{"compound": "Ti3NbMn4", "space_group": "Pmmm", "method": "PBEsol+DMFT", "highest long-lived on-site d-electron moment in the paramagnetic (PM) phase [μ_B]": 0.366, "max. d-shell μ_inst [μ_B]": 1.935}
{"compound": "RhCo₆Pt", "space_group": "P4/mmm", "system": "neutral missing Rh atom, 32-atom cell", "method": "PBEsol+DMFT", "highest long-lived on-site d-electron moment in the paramagnetic (PM) phase [μ_B]": 1.194, "max. d-shell μ_inst [μ_B]": 1.769}
{"compound": "Ir8Co", "space_group": "I4/mmm", "method": "PBEsol+DMFT", "highest long-lived on-site d-electron moment in the paramagnetic (PM) phase [μ_B]": 0.299, "max. d-shell μ_inst [μ_B]": 1.538, "mass enhancement m*/m": 1.095}
{"compound": "RuAgBi₂O₆", "space_group": "R3", "system": "neutral F interstitial defect, 30-atom cell", "method": "PBEsol+DMFT", "highest long-lived on-site d-electron moment in the paramagnetic (PM) phase [μ_B]": 2.202, "max. d-shell μ_inst [μ_B]": 2.569}
{"compound": "YRu2CP", "space_group": "Cmcm", "method": "PBEsol+DMFT", "highest long-lived on-site d-electron moment in the paramagnetic (PM) phase [μ_B]": 0.047, "max. d-shell μ_inst [μ_B]": 1.494, "mass enhancement m*/m": 1.088}
{"compound": "Sr₂NiH₅", "space_group": "I4mm", "method": "PBEsol+DMFT", "highest long-lived on-site d-electron moment in the paramagnetic (PM) phase [μ_B]": 0.189, "max. d-shell μ_inst [μ_B]": 0.946}
{"compound": "Ti₂ZrNi₄Si₄", "space_group": "Immm", "method": "PBEsol+DMFT", "highest long-lived on-site d-electron moment in the paramagnetic (PM) phase [μ_B]": 0.105, "max. d-shell μ_inst [μ_B]": 1.600, "mass enhancement m*/m": 1.179}
{"compound": "chalcopyrite MgSiAs₂", "system": "Pd dopant on a Si site, 1 in 16", "method": "PBEsol+DMFT", "highest long-lived on-site d-electron moment in the paramagnetic (PM) phase [μ_B]": 0.109, "max. d-shell μ_inst [μ_B]": 0.738}
{"compound": "BaNb₄O₆", "space_group": "P4/mmm", "method": "PBEsol+DMFT", "highest long-lived on-site d-electron moment in the paramagnetic (PM) phase [μ_B]": 0.132, "max. d-shell μ_inst [μ_B]": 1.544}
{"compound": "ordered Ta₀.₂₅Nb₀.₇₅Fe₃", "space_group": "Im-3m", "method": "PBEsol+DMFT", "highest long-lived on-site d-electron moment in the paramagnetic (PM) phase [μ_B]": 0.751, "max. d-shell μ_inst [μ_B]": 1.904, "mass enhancement m*/m": 2.096}
{"compound": "Heusler TiCo2Al", "space_group": "Fm-3m", "system": "(110) surface, 4.1 Å film", "method": "PBEsol+DMFT", "highest long-lived on-site d-electron moment in the paramagnetic (PM) phase [μ_B]": 0.155, "max. d-shell μ_inst [μ_B]": 1.605, "mass enhancement m*/m": 1.316}
{"compound": "RuWO5", "space_group": "Pmma", "system": "N substituting for O (next to 2 Ru), 1 in 20", "method": "PBEsol+DMFT", "highest long-lived on-site d-electron moment in the paramagnetic (PM) phase [μ_B]": 0.238, "max. d-shell μ_inst [μ_B]": 1.508}
{"compound": "HfVS₂Se₂", "system": "free-standing 2D crystal", "method": "PBEsol+DMFT", "highest long-lived on-site d-electron moment in the paramagnetic (PM) phase [μ_B]": 1.012, "max. d-shell μ_inst [μ_B]": 1.962}
{"compound": "TiMnFePt", "space_group": "F-43m", "system": "(110) face, 6.4 Å film", "method": "PBEsol+DMFT", "highest long-lived on-site d-electron moment in the paramagnetic (PM) phase [μ_B]": 3.825, "max. d-shell μ_inst [μ_B]": 3.930}
{"compound": "Co₂Pt", "space_group": "I4/mmm", "system": "(110) face, 3.7 Å film", "method": "PBEsol+DMFT", "highest long-lived on-site d-electron moment in the paramagnetic (PM) phase [μ_B]": 1.496, "max. d-shell μ_inst [μ_B]": 1.861, "mass enhancement m*/m": 4.334}
{"compound": "ordered Zr₀.₅Ti₀.₅Se₂", "space_group": "P2/m", "system": "Bi dopant on a Se site (next to 2 Ti and 1 Zr), 1 in 16", "method": "PBEsol+DMFT", "highest long-lived on-site d-electron moment in the paramagnetic (PM) phase [μ_B]": 0.098, "max. d-shell μ_inst [μ_B]": 1.494}
{"compound": "RbCrCl₃", "space_group": "P-1", "method": "PBEsol+DMFT", "remark": "not the ground state", "highest long-lived on-site d-electron moment in the paramagnetic (PM) phase [μ_B]": 3.937, "max. d-shell μ_inst [μ_B]": 3.991}
{"compound": "Ti₃Cu₄In", "space_group": "P4/mmm", "method": "PBEsol+DMFT", "highest long-lived on-site d-electron moment in the paramagnetic (PM) phase [μ_B]": 0.716, "max. d-shell μ_inst [μ_B]": 1.757}
{"compound": "Sc4IrNi2", "space_group": "R-3m", "method": "PBEsol+DMFT", "highest long-lived on-site d-electron moment in the paramagnetic (PM) phase [μ_B]": 0.030, "max. d-shell μ_inst [μ_B]": 1.016}
{"compound": "CrMn₂Ga", "space_group": "Fm-3m", "system": "neutral Mn antisite on the Cr site, 32-atom cell", "method": "PBEsol+DMFT", "highest long-lived on-site d-electron moment in the paramagnetic (PM) phase [μ_B]": 2.247, "max. d-shell μ_inst [μ_B]": 2.759}
{"compound": "V2ZnN", "space_group": "R-3m", "system": "(11-20) surface, 4.3 Å film", "method": "PBEsol+DMFT", "highest long-lived on-site d-electron moment in the paramagnetic (PM) phase [μ_B]": 0.287, "max. d-shell μ_inst [μ_B]": 1.870, "mass enhancement m*/m": 1.316}
{"compound": "MnCO₃", "space_group": "P2/c", "method": "PBEsol+DMFT", "remark": "not the ground state", "highest long-lived on-site d-electron moment in the paramagnetic (PM) phase [μ_B]": 4.861, "max. d-shell μ_inst [μ_B]": 4.875}
{"compound": "Mn₇Fe", "space_group": "Fm-3m", "system": "neutral missing Mn atom (next to 12 Mn), 32-atom cell", "method": "PBEsol+DMFT", "highest long-lived on-site d-electron moment in the paramagnetic (PM) phase [μ_B]": 0.667, "max. d-shell μ_inst [μ_B]": 2.145}
{"compound": "WCr₂", "space_group": "I4/mmm", "method": "PBEsol+DMFT", "highest long-lived on-site d-electron moment in the paramagnetic (PM) phase [μ_B]": 0.148, "max. d-shell μ_inst [μ_B]": 1.888, "mass enhancement m*/m": 1.183}